- rhombohedral CsAgRu2O8 (R-3), 99Ru Mössbauer spectrum: r2SCAN δ_IS (Ru, rel. to Ru metal) 0.66 mm/s, quadrupole coupling eQV_zz at the Ru site 0.31 mm/s, principal EFG component V_zz at the Ru site 4.02 ×10²¹ V/m², Ru quadrupolar asymmetry parameter η_Q 0.00
- monoclinic RaEuF5 (C2/c): r2SCAN net spin moment 0.00 Bohr magnetons per atom
- orthorhombic MoNi4Cu2 (Cmmm): r2SCAN unscreened free-electron (Drude) plasma energy 4.94 eV, unscreened plasma energy (minimum over polarisation directions) 3.44 eV, first (lowest) plasmon energy 13.26 eV, −Re(ε)/Im(ε) at a wavelength of 633 nm 0.23, fraction of incident sunlight absorbed by an opaque specimen 31 %, VLT (10 nm film) 14 %
- tetragonal ordered CaPd2Ge1.5Si0.5 (P-4m2): r2SCAN reflectivity at 450 nm 50 %, reflectivity at 550 nm 68 %, reflectivity at 633 nm 72 %, reflectivity at 650 nm 73 %